Computed values

DFT (r2SCAN) gives Ni on Si's site in WSi2 in I4/mmm a relaxation volume (225-site supercell) of 0.1 Å³, a distance from the defect atom to the nearest Si atom of 2.44 Å, a displacement of the Ni defect atom from the center of its site of 0.06 Å and a Bader charge of the Ni defect atom of -0.33 e.
DFT (r2SCAN) gives substitutional Cr (CrSi) in diamond cubic silicon in Fd3̄m (charge-state-specific ground-state geometry) a relaxation volume (charge -1, Fermi level at the valence band top) of 3.2 Å³, a relaxation volume (charge -1, Fermi level at the conduction band bottom) of 6.0 Å³, a slope of the formation energy with tensile biaxial strain in the (001) plane (charge -1, Fermi level at the valence band top, minimum over orientations) of -66 meV/%, a slope of the formation energy with tensile biaxial strain in the (001) plane (charge -1, Fermi level at the valence band top, maximum over orientations) of -3 meV/%, a slope of the formation energy with tensile strain under uniaxial stress along [110] (charge -1, Fermi level at the valence band top, minimum over orientations) of -78 meV/% and a slope of the formation energy with tensile strain under uniaxial stress along [110] (charge -1, Fermi level at the valence band top, maximum over orientations) of 16 meV/%.
DFT (r2SCAN) gives Ca in an interstitial position (Caᵢ) in wurtzite gallium(III) nitride in P6₃mc (most stable configuration on the diffusion path) (remark: not checked against measurements) a relaxation volume (charge +2, Fermi level at the valence band top) of 20.3 Å³ and a relaxation volume (charge +2, Fermi level at the conduction band bottom) of 31.7 Å³.
DFT (r2SCAN) gives Sb on Co's site in B20 CoSi in P213 (remark: not checked against measurements) a relaxation volume of 16.2 Å³, a slope of the formation energy with tensile biaxial strain in the (001) plane of -308 meV/% and a slope of the formation energy with tensile strain under uniaxial stress along [100] of -111 meV/%.
DFT (PBEsol) predicts that Ru in an interstitial position (Ruᵢ) in rutile germanium oxide (most stable configuration on the diffusion path) (remark: a rival form or path lies close; not checked against measurements) has a relaxation volume (charge +2, Fermi level at the valence band top) of 20.1 Å³ and a relaxation volume (charge +2, Fermi level at the conduction band bottom) of 36.6 Å³.
DFT (PBEsol) predicts that substitutional C on the O site adjacent to an O vacancy defect (CO–VO) in bixbyite yttrium(III) oxide (most stable configuration on the diffusion path) (remark: a rival form or path lies close; not checked against measurements) has a relaxation volume (charge 0) of -1.1 Å³.
hybrid DFT (HSE06) predicts that interstitial Zr in anatase TiO2 in I41/amd (in the lowest form on its migration path) (remark: not checked against measurements) has a relaxation volume (charge +4, Fermi level at the valence band top) of 26.3 Å³ and a relaxation volume (charge +4, Fermi level at the conduction band bottom) of 25.4 Å³.
DFT (r2SCAN) gives F in an interstitial position (Fᵢ) in orthorhombic dinickel silicide in Pnma (ground-state configuration, F adjacent to 1 Si and 3 Ni) (remark: rough, from a coarse k-mesh) a relaxation volume of 13.1 Å³.
DFT (r2SCAN) gives a Si vacancy defect (VSi) in orthorhombic scandium monosilicide in Cmcm (remark: it's magnetic in only some functionals) a relaxation volume (192-site supercell) of -2.2 Å³ and a distance from the vacant site to the nearest Si atom of 2.38 Å.
DFT (r2SCAN) predicts that N in an interstitial position (Nᵢ) in cubic copper in Fm3̄m (lowest-energy site, N coordinated by 6 Cu) (remark: rough, from a coarse k-mesh) has a relaxation volume of 9.6 Å³.
RPBE gives substitutional Nb on the Co site adjacent to a Co vacancy defect (NbCo–VCo) in fluorite-type cobalt disilicide (most stable configuration on the diffusion path) (remark: a rival form or path lies close; not checked against measurements) a relaxation volume of 8.9 Å³.
hybrid DFT (HSE06) gives substitutional C on the N site adjacent to substitutional O on the N site (CN–ON) in wurtzite aluminum nitride (charge-state-specific ground-state geometry) (remark: not checked against measurements) a relaxation volume (charge +1, Fermi level at the valence band top) of 3.0 Å³, a relaxation volume (charge +1, Fermi level at the conduction band bottom) of 10.0 Å³, a slope of the formation energy with tensile biaxial strain in the (001) plane (charge +1, Fermi level at the valence band top) of -20 meV/%, a slope of the formation energy with tensile strain under uniaxial stress along [100] (charge +1, Fermi level at the valence band top, minimum over orientations) of -13 meV/% and a slope of the formation energy with tensile strain under uniaxial stress along [100] (charge +1, Fermi level at the valence band top, maximum over orientations) of 0 meV/%.